Calculated properties

tetragonal Ga1 Pt5 Zn4 [P4/mmm, #123] by r2SCAN+SOC (remark: doubtful: it includes the strain energy of another functional's geometry) → E_form -0.58 eV/atom
monoclinic ordered Zr0.5Ti0.5SnTe4 [C2/m, #12] by HSE06+D3(BJ) (remark: doubtful: it includes the strain energy of another functional's geometry) → E_form -0.46 eV/atom
SrB2C2 [P4/mbm] by r2SCAN-L (remark: doubtful: it includes the strain energy of another functional's geometry) → E_form -0.40 eV/atom
tetragonal ordered MgIn0.8Al0.2 [P4/mmm, #123] by MS-PBEl (remark: doubtful: it includes the strain energy of another functional's geometry) → E_form -0.11 eV/atom
orthorhombic Be1 Cl3 Rb1 [Cmc21, #36] by hybrid DFT (HSE06) → E_form -1.80 eV/atom
rhombohedral C7 Mo2 Ti5 [R-3m, #166] by DFT (PBEsol) → E_form -0.68 eV/atom
orthorhombic Ag1 Au3 La6 [Amm2, #38] by DFT (r2SCAN) → E_form -0.55 eV/atom
monoclinic Be1 Mg2 S1 Se1 Te1 [Cm, #8] by PET-OMAD-S (machine-learned potential) → E_form -0.94 eV/atom
tetragonal Ag2 K1 O4 V1 [I-42m, #121] by DFT (LDA) (remark: doubtful: it includes the strain energy of another functional's geometry) → E_form -1.65 eV/atom
tetragonal Ba1 Co1 Mn1 P2 [I-4m2, #119] by hybrid DFT (HSE06) (remark: doubtful: it includes the strain energy of another functional's geometry) → E_form -0.40 eV/atom
OsHBrCl5 [Cm] by rev-vdW-DF2 → E_form -0.49 eV/atom
monoclinic Ba2 Ge1 O2 Te2 [P21/m, #11] by DFT (r2SCAN) (remark: doubtful: it includes the strain energy of another functional's geometry) → E_form -1.91 eV/atom
tetragonal Pt1 Rh4 Ta5 [P4/mmm, #123] by vdW-DF3-opt1 (remark: doubtful: it includes the strain energy of another functional's geometry) → E_form -0.52 eV/atom
orthorhombic Ge1 Te4 Ti1 [Cmc21, #36] by DFT (LDA) (remark: doubtful: it includes the strain energy of another functional's geometry) → E_form -0.37 eV/atom
hexagonal Cu2 In1 Mg1 [P63/mmc, #194] by DFT (PBEsol) → E_form -0.09 eV/atom
monoclinic Ag4 Al1 Au3 Cu1 [Cm, #8] by SG4 (remark: doubtful: it includes the strain energy of another functional's geometry) → E_form -0.10 eV/atom
Al4Ti3O12 [R-3] by DFT (PBEsol) → E_form -3.02 eV/atom
Li4TaNbV2S8 [Imm2] by DFT (PBEsol) (remark: doubtful: it relaxed to a cell whose proportions differ from the given one's by over 8%) → E_form -1.32 eV/atom
orthorhombic Pb1 Se2 Sn1 [Cmmm, #65] by DFT (r2SCAN) → E_form -0.54 eV/atom
monoclinic Bi1 K4 S4 Sb3 Se4 [Cm, #8] by DFT (PBEsol) → E_form -0.73 eV/atom
trigonal C2 Ta1 Ti1 [P-3m1, #164] by DFT (r2SCAN) → E_form -0.90 eV/atom
orthorhombic Co7 Rh3 [Amm2, #38] by DFT (PBEsol) → E_form 0.05 eV/atom
monoclinic Mo1 Nb6 [C2/m, #12] by PET-OMAD-S (machine-learned potential) → E_form -0.04 eV/atom
hexagonal Al1 Mg2 Pt1 [P63/mmc, #194] by optPBE-vdW (remark: doubtful: it includes the strain energy of another functional's geometry) → E_form -0.73 eV/atom